Calculated properties

HSE06 gives a (110)-oriented surface of InLa₅Se₄ (I4/m, no. 87) (13.7 Å thick layer) a density of states within about 0.2 eV of the Fermi level of 0.361 states/eV per atom.
LDA predicts that a (110)-oriented film of Au₄Si (t ≈ 8 Å, outermost Au atoms replaced with Cd) has a density of states within about 0.2 eV of the Fermi level of 0.416 states/eV per atom.
PBEsol predicts that a (010)-oriented surface of PdFe₃Mn₂ (C2/m, no. 12) (3.5 Å thick layer) has a density of states within about 0.2 eV of the Fermi level of 1.202 states/eV per atom, a spin polarisation near the Fermi level of -56.51 % and a largest spin moment on one atom of 3.684 μB.
HSE06 predicts that a (001)-oriented surface of AuY₂ (Pnma, no. 62) (13.3 Å thick layer) has a density of states within about 0.2 eV of the Fermi level of 0.714 states/eV per atom.
HISS gives a (001)-oriented surface of Pd₅Fe₂ (C2/c, no. 15) (10.5 Å thick layer) a density of states within about 0.2 eV of the Fermi level of 0.246 states/eV per atom and a spin polarisation near the Fermi level of -22.62 %.
HSE06 gives a (101)-oriented surface of ZnIr₂Sc₃ (P4/mmm, no. 123) (12.1 Å thick layer) a density of states within about 0.2 eV of the Fermi level of 0.418 states/eV per atom.
r2SCAN+D3(BJ)-ATM predicts that Ti4InSbN2 (P-6m2) has a density of states within about 0.2 eV of the Fermi level of 0.655 states/eV per atom.
r2SCAN+rVV10 gives Sc5CoAg4 (P4/mmm) a density of states within about 0.2 eV of the Fermi level of 0.696 states/eV per atom, a spin polarisation near the Fermi level of 5.29 % and a largest spin moment on one atom of 1.433 μB.